vdW-DF3-opt2 run on Te2P2S [R-3m, #166], constrained to the Te2As2S lattice finished: calculated band gap = 0.16 eV